chalcopyrite BCuSe$_{2}$, +1% biaxial strain parallel to (001) by r²SCAN -> ε$_{⊥}$ (normal to the (001) plane) -1.078 %
Ga2PN [P4/mmm], +1.2% biaxial strain in the (001) plane by r²SCAN -> ε$_{⊥}$ (normal to the (001) plane) -0.685 %
tetragonal AsB$_{4}$PSb$_{2}$ [I$\bar{4}$2m], +1.5% biaxial strain parallel to (001) by r²SCAN -> ε$_{⊥}$ (normal to the (001) plane) -0.762 %
tetragonal Ge$_{2}$NbSb$_{2}$Zr [P4mm], -3% biaxial strain parallel to (001) by r²SCAN -> ε$_{⊥}$ (normal to the (001) plane) 1.837 %
tetragonal BaGeIr [P4/nmm], -3% biaxial strain parallel to (001) by GGA-PBEsol -> ε$_{⊥}$ (normal to the (001) plane) 5.146 %
Rb2Sc2F4Br3Cl [I4mm], -1.5% biaxial strain in the (001) plane by r²SCAN -> ε$_{⊥}$ (normal to the (001) plane) 0.786 %
tetragonal Ni$_{2}$Si$_{2}$Sr [I4/mmm], -2.4% biaxial strain parallel to (001) by r²SCAN -> ε$_{⊥}$ (normal to the (001) plane) 3.179 %
tetragonal cadmium germanium nitride (CdGeN$_{2}$) [I$\bar{4}$2d], -0.8% biaxial strain parallel to (001) by r²SCAN -> ε$_{⊥}$ (normal to the (001) plane) 1.179 %
tetragonal FrO$_{4}$Rb$_{2}$Ta [I$\bar{4}$2m], -1% biaxial strain parallel to (001) by r²SCAN -> ε$_{⊥}$ (normal to the (001) plane) 1.625 %
tetragonal Si$_{7}$Sn [P$\bar{4}$m2], -1.2% biaxial strain parallel to (001) by r²SCAN -> ε$_{⊥}$ (normal to the (001) plane) 0.901 %
Cd2OTe [I-42d], +1.5% biaxial strain in the (001) plane by r²SCAN -> ε$_{⊥}$ (normal to the (001) plane) -2.407 %
AuAg3 [I4/mmm], -1% biaxial strain in the (001) plane by r²SCAN -> ε$_{⊥}$ (normal to the (001) plane) 1.421 %
tetragonal AlIn$_{2}$Ir$_{3}$ [P4/mmm], +1.2% biaxial strain parallel to (001) by r²SCAN -> ε$_{⊥}$ (normal to the (001) plane) -1.383 %
alpha-zinc diphosphide [P4$_{3}$2$_{1}$2], +1% biaxial strain parallel to (001) by r²SCAN -> ε$_{⊥}$ (normal to the (001) plane) -0.723 %
CuAuSn [I4/mmm], +0.5% biaxial strain in the (001) plane by r²SCAN -> ε$_{⊥}$ (normal to the (001) plane) -0.571 %
tetragonal silver zinc phosphate (AgZnPO$_{4}$) [I$\bar{4}$], +1.6% biaxial strain parallel to (001) by r²SCAN -> ε$_{⊥}$ (normal to the (001) plane) -2.704 %
tetragonal CuZn$_{2}$ [P4/nmm], -3.6% biaxial strain parallel to (001) by r²SCAN -> ε$_{⊥}$ (normal to the (001) plane) 6.750 %
tetragonal Au$_{2}$Nb$_{3}$ [I4/mmm], -2.4% biaxial strain parallel to (001) by r²SCAN -> ε$_{⊥}$ (normal to the (001) plane) 2.687 %
orthorhombic C$_{3}$GeSi$_{4}$ [Pmm2], -1% biaxial strain parallel to (001) by r²SCAN -> ε$_{⊥}$ (normal to the (001) plane) 0.731 %
tetragonal As$_{3}$Cs$_{2}$K$_{2}$Mg$_{4}$Sb [I4mm], +1.5% biaxial strain parallel to (001) by HSE -> ε$_{⊥}$ (normal to the (001) plane) -1.635 %
tetragonal CuHfZr$_{2}$ [P4/mmm], -0.8% biaxial strain parallel to (001) by r²SCAN -> ε$_{⊥}$ (normal to the (001) plane) 0.885 %
Zn2SnSiAs4 [I-42m], -0.8% biaxial strain in the (001) plane by HSE -> ε$_{⊥}$ (normal to the (001) plane) 0.738 %
In2GaAlN4 [P-42m], -3% biaxial strain in the (001) plane by r²SCAN -> ε$_{⊥}$ (normal to the (001) plane) 3.346 %
tetragonal Li$_{2}$NaS$_{4}$Ta [P$\bar{4}$2m], +4.5% biaxial strain parallel to (001) by r²SCAN -> ε$_{⊥}$ (normal to the (001) plane) -0.452 %
MgBeGe2P4 [I-4], -2.4% biaxial strain in the (001) plane by r²SCAN -> ε$_{⊥}$ (normal to the (001) plane) 2.121 %
tetragonal C$_{2}$Fe$_{2}$La [I4/mmm], +1.5% biaxial strain parallel to (001) by r²SCAN -> ε$_{⊥}$ (normal to the (001) plane) -1.577 %
B2NP [I-42d], -1.2% biaxial strain in the (001) plane by r²SCAN -> ε$_{⊥}$ (normal to the (001) plane) 0.570 %
ZnAlBO4 [I-4], +0.8% biaxial strain in the (001) plane by r²SCAN -> ε$_{⊥}$ (normal to the (001) plane) -1.042 %
tetragonal AlBN$_{2}$ [P$\bar{4}$m2], -1% biaxial strain parallel to (001) by r²SCAN -> ε$_{⊥}$ (normal to the (001) plane) 0.614 %
tetragonal CuHfSi$_{2}$ [P4/nmm], -1.2% biaxial strain parallel to (001) by r²SCAN -> ε$_{⊥}$ (normal to the (001) plane) 1.239 %
tetragonal AlIn$_{2}$N$_{3}$ [I$\bar{4}$m2], +0.75% biaxial strain parallel to (001) by r²SCAN -> ε$_{⊥}$ (normal to the (001) plane) -0.952 %
ThSi2-type yttrium disilicide [I4$_{1}$/amd], +1.5% biaxial strain parallel to (001) by r²SCAN -> ε$_{⊥}$ (normal to the (001) plane) -2.361 %